Computed values

tetragonal NbVO4 in I-4m2, no spin by PBE+rVV10L (remark: doubtful: it includes the strain energy of another functional's geometry) → energy relative to the solution obtained from ferromagnetic initial spins 341.4 meV per V atom
rhombohedral BaB2ZrO6 in R-3 by r2SCAN → formation energy -3.21 eV per atom
tetragonal Cu4NaSe3 in P4/mmm by revPBE → formation energy -0.28 eV per atom
PtCu2Ti in F-43m by SevenNet-0 (machine-learned potential) → elastic stiffness coefficient c11 148.8 GPa, elastic stiffness coefficient c12 179.5 GPa, elastic stiffness coefficient c44 39.74 GPa
NiSi3P4 in I-42m by r2SCAN → lowest zone-center optical phonon frequency (negative if imaginary) 149.6 cm⁻¹
ZrHfS2Se2, freestanding sheet, -1% biaxial strain in its plane by HSE03 → calculated VBM–CBM gap 1.04 eV
monoclinic Cu3GeO4 in Cm by PBE (remark: doubtful: it includes the strain energy of another functional's geometry) → formation energy -0.58 eV per atom
monoclinic MoWCd2O8 in P2, +2.4% uniaxial strain along [001] by PBE → ΔE vs. the undeformed cell 3.169 meV per atom, σ_uniaxial (tensile > 0) 3.261 GPa
orthorhombic VWSi2 in Pmm2, +3.6% biaxial strain in the (010) plane, other dimensions held by PW91 → density of states N(E) averaged over approximately EF ± 0.2 eV 0.665 states/eV per atom, average Fermi velocity 3.235 10⁵ m/s
KYCrO3 in Imm2 by PBEsol (remark: not the ground state) → formation energy -2.16 eV per atom
tetragonal TiBaO3 in P4mm by WC → calculated smallest valence-to-conduction band gap at the same k-point 2.308 eV; vs experiment: smallest direct gap = 3.13 eV (tetragonal, single crystal, 298 K, from k^2 extrapolation, optical absorption edge)
phenacite-type Ge3N4, +3% uniaxial strain along [0001] by PBE → direction-averaged hole mass mh (harmonic mean) 1.440 m_e, ΔE vs. the undeformed cell 11.50 meV per atom, σ_uniaxial (tensile > 0) 9.367 GPa